According to HSE06+D3(BJ), Ta3MoS6Se2 (Imm2) has a density of states within about 0.4 eV of the Fermi level of 0.407 states/eV per atom.
At the GFN1-xTB (tight binding) level, a neutral V_Nb center (4-fold site) in Nb5S2 (I4/mmm) (35-atom supercell) shows a density of states within about 0.4 eV of the Fermi level of 1.725 states/eV per atom.
According to r2SCAN+rVV10, a neutral Te_Ta center (next to 6 Se) in Ta2W2Se7Te (Pm) (24-atom supercell) has a density of states within about 0.4 eV of the Fermi level of 0.390 states/eV per atom.
At the r²SCAN level, La2Ni3AuAs4 (P-4m2) shows a density of states within about 0.4 eV of the Fermi level of 0.442 states/eV per atom.
According to r2SCAN-L, a Cd_Zr center in Zr3Zn3N (Fd-3m) (1 out of 12) has a density of states within about 0.4 eV of the Fermi level of 0.576 states/eV per atom.
According to r²SCAN, a neutral V_Cr center in Nb2Cr3Si (P63/mmc) (36-atom supercell) has a density of states within about 0.4 eV of the Fermi level of 0.656 states/eV per atom.
At the HSE06 level, a P_Te center (site 4 of 4) in Sn4AsTe7 (P-3m1) (1 out of 21) shows a density of states within about 0.4 eV of the Fermi level of 0.389 states/eV per atom.
At the PBEsol level, a La_Ba center in BaCa2Au2 (Cmc21) (1 out of 6) shows a density of states within about 0.4 eV of the Fermi level of 0.741 states/eV per atom.
At the PBEsol level, Al substituting for Ge (next to 2 Ge, 3 Si and 5 W) in W4MoGe5Si5 (P1) (1 in 10) shows a density of states within about 0.4 eV of the Fermi level of 0.218 states/eV per atom.
According to r2SCAN+SOC, Nb substituting for Ta in Ti6TaSiC4 (P-6m2) (1 in 4) has a density of states within about 0.4 eV of the Fermi level of 0.441 states/eV per atom.
At the PBEsol level, In substituting for V in corundum-type V2O3 (R-3c) (1 in 16) (remark: doubtful) shows a density of states within about 0.4 eV of the Fermi level of 0.653 states/eV per atom, a spin polarisation near the Fermi level of 23.18 %, a net spin moment of the cell of 9.488 μB and a largest spin moment on one atom of 1.204 μB.
According to LDA, yttrium hexaboride (Pm-3m) has a density of states within about 0.4 eV of the Fermi level of 0.124 states/eV per atom.
At the PBEsol level, MgSc2CSn (P2/m) shows a density of states within about 0.4 eV of the Fermi level of 0.204 states/eV per atom.
According to HSE03, Ti2WSi2 (P4/mbm) has a density of states within about 0.4 eV of the Fermi level of 0.354 states/eV per atom.
At the r²SCAN level, a neutral V_Ta center (site 2 of 2) in Ta3Mo5 (P4/mmm) (32-atom supercell) shows a density of states within about 0.4 eV of the Fermi level of 0.680 states/eV per atom.
According to HSE06, L12 MnNi3 has a density of states within about 0.4 eV of the Fermi level of 0.336 states/eV per atom, a spin polarisation near the Fermi level of -31.89 % and a largest spin moment on one atom of 3.897 μB. As measured, it has an ordered moment of 3.2 μB (for Mn, ordered alloy).